First-principles data

Crystal, System, Method, Remark, Result
amorphous InGaZnO₄ with 6.9 OH groups/nm², "Ga atom (bonded to 3 C, and to O of the surface) of intact adsorbed GaMe3, adsorbed at an areal density of 0.86/nm²", r2SCAN ΔSCF on r2SCAN+rVV10 geometries, "its lab check passed, but had no case like this; one small patch, and a learned potential made the glass; the surface is metastable, as it has a lower form; at best metastable, as a reacted form is lower", Ga 2p3/2 relative binding energy (substrate line set to zero) -0.66 eV; initial-state contribution to the Ga 2p3/2 core-level shift relative to the substrate peak -0.71 eV; final-state component of the Ga 2p3/2 CLS (referenced to the substrate line) 0.05 eV
"bare Si(100), with buckled dimers (p(2×2))", "Ga atom (bonded to 3 C, and to Si of the surface) of intact adsorbed GaMe3, coverage 0.85 per nm²", HSE06 ΔSCF on r2SCAN+rVV10 geometries, "not checked against measurements; at best metastable, as a reacted form is lower", Ga 2p3/2 binding energy minus that of Ga bonded to 3 C in gaseous trimethylgallium -3.07 eV
"bare, unpassivated (10-10) GaN", "surface Ga atom (bonded to 3 N, and to Cl of the adsorbate; level with the adsorbate-free surface's top heavy atom) beside reacted MoO2Cl2 (split into ClMoO2 (on Ga and N) and Cl (on Ga)), adsorbed at an areal density of 1.01/nm²", r2SCAN ΔSCF on r2SCAN+rVV10 geometries, "its lab check passed, but had no case like this; other products may be lower", Ga 2p3/2 relative binding energy (substrate line set to zero) 0.93 eV; initial-state contribution to the Ga 2p3/2 core-level shift relative to the substrate peak 0.77 eV; final-state component of the Ga 2p3/2 CLS (referenced to the substrate line) 0.16 eV
"bare, unpassivated (110) GaAs", "surface Ga atom (bonded to 3 As, and to O of the adsorbate; 0.5 Å below the adsorbate-free surface's top heavy atom; one of 2 alike) beside reacted O3 (split into O2 (on As and Ga) and O (on Ga)), adsorbed at an areal density of 0.74/nm²", HSE06 ΔSCF on r2SCAN+rVV10 geometries, "its lab check passed, but had no case like this; other products may be lower", Ga 2p3/2 relative binding energy (substrate line set to zero) 0.25 eV
pristine (010) facet of β-phase Ga₂O₃, "surface Ga atom (bonded to 3 O, and to O of the adsorbate; 0.1 Å below the adsorbate-free surface's top heavy atom; Ga-O 1.81 to 1.87 Å, Ga-adsorbate O 1.87 Å) beside reacted acetic acid (split into C2H3O2 (on Ga) and H (on O)), adsorbed at an areal density of 0.73/nm²", r2SCAN ΔSCF on r2SCAN+rVV10 geometries, "its lab check passed, but had no case like this; the surface is metastable, as it has a lower form; other products may be lower", Ga 2p3/2 relative binding energy (substrate line set to zero) 0.75 eV; initial-state contribution to the Ga 2p3/2 core-level shift relative to the substrate peak 0.60 eV; final-state component of the Ga 2p3/2 CLS (referenced to the substrate line) 0.15 eV
gaseous methylgallium (GaMe), "Ga atom (bonded to C), free molecule", PBEsol ΔSCF on r2SCAN+rVV10 geometries, "its lab check passed, but lacked some of these elements", Ga 2p3/2 binding energy minus that of Ga bonded to 3 C in gaseous trimethylgallium 1.22 eV
(0001) face of beta-Si₃N₄ bearing 6.0 NH₂ and 6.0 NH species per square nanometre, "Ga atom (in C2H7GaN; bonded to N and C, and to 2 N of the surface) of the adsorbed product of the step N-GaEt2* + NH3 → N-GaEt(NH2)* + C2H6 (earlier: GaEt3 binds at N-H and loses Et as C2H6), adsorbed at an areal density of 0.67/nm²", r2SCAN ΔSCF on r2SCAN+rVV10 geometries, not checked against measurements; the product may have lower forms, core-level Ga 2p3/2 binding-energy shift (relative to Ga bonded to 3 C in gaseous GaEt3) -2.08 eV; initial-state part of the Ga 2p3/2 shift (relative to Ga bonded to 3 C in gaseous GaEt3) -1.09 eV; final-state (screening) part of the Ga 2p3/2 shift (relative to Ga bonded to 3 C in gaseous GaEt3) -0.99 eV
"Mo(110), with half a layer of O in threefold hollows (2×1)", "Ga atom (in C2H6Ga; bonded to 2 C, and to 2 O of the surface) of reacted GaMe3 (split into C2H6Ga (on O) and CH3 (on Mo)), coverage 0.89 per nm²", PBEsol ΔSCF on r2SCAN+rVV10 geometries, not checked against measurements; other products may be lower, "core-level Ga 2p3/2 binding-energy shift (relative to Ga bonded to 3 C in gaseous GaMe3, after adding the adsorbate-free surface's work function) -0.62 eV"
low-cristobalite SiO₂ (101) facet terminated by single silanols at 4.9/nm², "Ga atom (bonded to 3 C, and to O of the surface) of intact adsorbed GaEt3, adsorbed at an areal density of 0.61/nm²", PBEsol ΔSCF on r2SCAN+rVV10 geometries, not checked against measurements, core-level Ga 2p3/2 binding-energy shift (relative to Ga bonded to 3 C in gaseous GaEt3) -1.16 eV
bare α-Al₂O₃ (0001) substrate, "Ga atom (bonded to 3 C, and to O of the surface) of intact adsorbed GaMe3, adsorbed at an areal density of 0.73/nm²", PBEsol ΔSCF on r2SCAN+rVV10 geometries, "not checked against measurements; at best metastable, as a reacted form is lower", Ga 2p3/2 binding energy minus that of Ga bonded to 3 C in gaseous trimethylgallium -0.54 eV